Calculated properties

Crystal, Theory, Remark, Result
carbon-for-tellurium substitution paired with a neighbouring tellurium vacancy within the same tellurium sublayer of free-standing 1L 2H-MoTe₂, rev-vdW-DF2, "a lower bound, as the guest's own compounds aren't counted; not checked against measurements", "formation energy in the neutral charge state in the Mo-rich limit, with C referenced to graphite 4.17 eV; formation energy in the neutral charge state in the Te-rich limit, with C referenced to graphite 4.70 eV"
Sn-site Re in free-standing 1T-SnS₂ single layer, r²SCAN+rVV10, "a lower bound, as the guest's own compounds aren't counted; not checked against measurements", "formation energy E_f of the neutral defect in the Sn-rich limit, relative to hcp Re 0.70 eV; formation energy E_f of the neutral defect in the S-rich limit, relative to hcp Re -0.68 eV"